Computed values

Re3As7 [Im-3m, #229], crystal structure from r2SCAN by LAK + Boltzmann transport with a constant mean free path (remark: not checked against measurements) -> transverse orbital magnetoresistance Δρ/ρ (averaged over three axes, with field times mean free path at 100 T nm) 5.4 %, transverse orbital magnetoresistance Δρ/ρ (averaged over three axes, with field times mean free path at 1000 T nm) 130 %, longitudinal orbital magnetoresistance Δρ/ρ (averaged over three axes, with field times mean free path at 100 T nm) 2.0 %, longitudinal orbital magnetoresistance Δρ/ρ (averaged over three axes, with field times mean free path at 1000 T nm) 27 %
AlH(hfac) adsorbed on Ru(0001), hfac: hexafluoroacetylacetonate by rev-vdW-DF2 -> shortest bond from adsorbate Al to surface Ru 2.45 Å, shortest bond from adsorbate H to surface Ru 1.76 Å, shortest bond from adsorbate C to surface Ru 2.17 Å, shortest bond from adsorbate O to surface Ru 2.17 Å, Al-H bond length within the adsorbate 1.80 Å, longest Al-O bond length within the adsorbate 1.81 Å
amorphous Si3N4 surface with 4.3 NH2 nm⁻² and 4.3 NH nm⁻², reaction NH2* + triazole → C2H2N3* + NH3 (triazole = 1,2,4-triazole), lateral cell area 1.16 nm², under 10 Pa of gas by transition-state theory on ωB97M-V//r2SCAN+rVV10 (remark: not checked against measurements; its edge-sharing tetrahedra may be unusually reactive; one patch of a glass that a learned potential made; the slab has a lower form) -> Arrhenius activation energy of desorption of the gaseous product (250 °C) 0.36 eV, log10 of the rate constant of desorption of the gaseous product in s⁻¹ (250 °C) 11.4
the gas-phase dissociative ionization e⁻ + OF2 → OF + F⁺ + 2 e⁻ by PBE0-D3(BJ)//ωB97X-D3(BJ) (remark: not checked against measurements) -> thermochemical threshold energy at 0 K 18.97 eV
monoclinic HfO2, complex formed by O-site F and Hf-site Si, charge -1, on the O site with 4 Hf at 2.14 to 2.25 Å, atom: Si with 3 O at 1.75 to 1.81 Å, part of the defect by r2SCAN ΔSCF (remark: such values missed their lab check; the frozen core may make Si's shifts 10 to 20% too large) -> core-level Si 2p binding-energy shift (relative to Si on Hf's site at charge 0) -3.19 eV, initial-state part of the Si 2p shift (relative to Si on Hf's site at charge 0) -2.97 eV, final-state (screening) part of the Si 2p shift (relative to Si on Hf's site at charge 0) -0.22 eV
gas-phase dissociation n-C6H14 → nPr + nPr, parent molecule: hexane by B2GP-PLYP-D3(BJ)//ωB97X-D3(BJ) (remark: not checked against measurements) -> bond dissociation energy at 0 K 3.62 eV
antipolar orthorhombic Pbca Hf0.5Zr0.5O2 with a cerium cation fraction of 9.38%, zero stress, one Zr15Hf14Ce3O64 special quasirandom structure (SQS) by PBEsol -> shortest edge of the pseudocubic cell 5.052 Å, middle edge of the pseudocubic cell 5.102 Å, longest edge of the pseudocubic cell 5.256 Å
substitutional P on the Ti site 1.0 Å below the Si-terminated C49-TiSi2(021) surface, axes a < c < b, P relaxes off the site by RPBE on rescaled rev-vdW-DF2 geometries (remark: the same calculation in rev-vdW-DF2 missed its lab check on pure metals; the real surface would probably be partly covered by its own adatoms; metastable, as the impurity lies lower away from the site) -> substitution energy (P taken from gaseous PH3 minus 3/2 H2, Ti returned to solid Ti) 2.67 eV
amorphous SiO2 with a methylated surface, used as a model of SiOCH, having 2.8 Si-CH3 and 1.4 OH per square nanometer, full inhibitor layer of aniline (bound by aniline → C6H6N* + H*, opening a bond of the surface), surface cell area 1.45 nm², 4.1 molecules nm⁻² by HSE06-D3(BJ)//r2SCAN+rVV10 (remark: r2SCAN+rVV10 missed its lab check on layers' densities and losses; one patch of a glass that a learned potential made; sensitive to the site; the slab may have a lower form; this layer may not form) -> mean reaction energy per molecule -0.52 eV
Sn on Ta's site in amorphous TaC, mean over sites by r2SCAN (remark: not checked against measurements; a learned potential made the glass; some hops don't start from their lowest state; sites were chosen for an easy hop of the host's atom) -> binding energy to a neighbouring Ta vacancy (positive if they attract) 0.88 eV
CoH(tmeda)Cl adsorbed on Al/Co-terminated CoAl(110), tmeda: tetramethylethylenediamine by rev-vdW-DF2 (remark: this method missed its lab check; the program warned about an electronic state; some starts fell apart, so it may be short-lived) -> formation energy (against Co(s), CH4(g), NH3(g), HCl(g) and H2(g)) 2.94 eV
amorphous In-Zn oxide (In:Zn = 1:5), O atom (bonded to 3 In and 1 Zn; 2.73 Å from the defect) at an O vacancy (charge 0; the missing O was bonded to 3 In and 2 Zn; nearest metals In at 1.5 Å, Zn at 2.2 Å, Zn at 2.3 Å, In at 2.6 Å and In at 2.6 Å) by LAK on r2SCAN geometries (remark: such values missed their lab check; a learned potential made the glass) -> quadrupole coupling C_Q of ¹⁷O 3.63 MHz
glassy ZrSiO4, reaction Zr-O + H2O → Zr-OH + H-O of one molecule with one Zr-O bond, scission of a representative 2.12 Å bond, with 7 O around the attacked zirconium and 3 Zr around the leaving oxygen, whose other bonds lie 109° and 132° from it by rev-vdW-DF2 on r2SCAN+rVV10 geometries (remark: not checked against measurements; a learned potential made the glass; other bonds change too; the search is unsure in glasses with a metal; includes a lasting rearrangement of the glass) -> energy of the molecule beside the bond before it reacts (relative to the free gas and the empty glass) -1.13 eV
periodic bulk crystal of GaF3 [R-3c], etch reaction GaF3(s) + H(Me2amd)(g) → GaF2(Me2amd)(g) + HF(g) (Me2amd = N,N'-dimethylacetamidinate) by r2SCAN+rVV10 -> overall reaction energy per atom removed 2.19 eV
zinc blende AlAs, Al-site K by DD-RSH-CAM (remark: not converged with the cell's size) -> zero phonon line (electron capture at charge 0) 1.26 eV, relaxation energy (electron capture at charge 0) 0.53 eV, mean phonon energy (electron capture at charge 0) 26 meV, lower bound on the Huang Rhys factor (electron capture at charge 0) 20.4, classical barrier to nonradiative capture (electron capture at charge 0) 0.25 eV, emission peak if radiative (electron capture at charge 0) 0.72 eV
one Ag atom on unsupported monolayer 1H-MoS2 with a 21.8° tilt boundary of pentagon-heptagon pairs, S-S bonded, transition state for permeation through the layer by r2SCAN+rVV10 (remark: the path didn't fully converge) -> distance from the sheet's mid-plane 0.38 Å, Bader charge of Ag 0.25 e, Hirshfeld moment of Ag 0.13 μB, net spin moment 1 μB, shortest Ag-S distance 2.35 Å, shortest Ag-Mo distance 2.63 Å
Si(100)-(2×1), with one H on each dimer atom, band of the Si-B stretch of B bonded to two Cl and Si (mixed with the symmetric B-Cl stretch of Cl bonded to B; one mode per cell) at the reacting site after the step Si-H* + BCl3 → Si-BCl2* + HCl, 1.2 nm² cell by rev-vdW-DF2 (remark: the product may have lower forms) -> mean length of the stretching bonds 2.007 Å
bare amorphous InGaZnO4, O atom (bonded to C; one of 5 alike) of intact adsorbed Mo(CO)6, coverage 0.86 per nm² by HSE06 ΔSCF on r2SCAN+rVV10 geometries (remark: its lab check passed, but had no case like this; one small patch, and a learned potential made the glass) -> core-level O 1s binding energy (from the vacuum level of the adsorbate-free surface, calibrated to one measured line) 539.74 eV, core-level O 1s binding-energy shift (relative to the substrate's own line) 3.69 eV
La in place of Hf paired with a vacancy of O at the 180° domain wall on (010) in polar orthorhombic (Pca21) HfO2, with the tetragonal pattern kept and the polar layers in register, charge +1, defect at (0, 0, 0) and (-0.25, -0.25, 0.25) of the non-polar parent's cell, 3-fold O site, one defect per 53 Å² of wall, wall moving with oxygen staying in its cation tetrahedron by PBEsol on r2SCAN+rVV10 geometries (remark: not checked against measurements) -> barrier for the same area of wall without the defect 0.234 eV
a shorted capacitor of wurtzite Ga0.67Sc0.33N (0001) between Ta-ended TaN(111) electrodes, 8 cation planes thick, ordered alloy with zigzag chains of the rarer cation, rock-salt TaN strained to fit the film, single domain, planes counted from the interface that the polarization points away from by r2SCAN+rVV10 (remark: not checked against measurements; the electrode is strained by up to 6.5%; an interface reacted) -> density of states at the Fermi level in cation plane 7 0.048 per eV per cation, density of states at the Fermi level in cation plane 8 0.16 per eV per cation
gas-phase reaction cyclo[CH2CH2CH2CH2CHCH] → cyclo[CH2CH2CHCH2CHCH] + H by a collision-limit estimate on PBE0-D3(BJ) with Lindemann falloff (remark: not checked against measurements) -> log10 of an upper bound on the rate constant in s⁻¹ (300 °C, in 100 Pa of N2) -18.3
CH3CH2CH3 on Ni/Si-terminated NiSi(111) by detailed balance with unit sticking on optB88-vdW//rev-vdW-DF2 (remark: the same calculation in rev-vdW-DF2 missed its lab check on binding energies) -> log10 of the desorption rate constant in s⁻¹ (200 °C) 11.0, log10 of the desorption rate constant in s⁻¹ (300 °C) 11.6, log10 of the desorption rate constant in s⁻¹ (400 °C) 12.0
gas-phase reaction GaCl2I → GaClI + Cl by ωB97M(2)//PBE0-D3(BJ) (remark: not checked against measurements) -> bond dissociation enthalpy at 298 K 396.1 kJ/mol
gaseous dimethyl disulfide (Me2S2), S atom (bonded to C and S; one of 2 alike), isolated molecule by r2SCAN+rVV10 -> bond length S-C 1.81 Å, bond length S-S 2.03 Å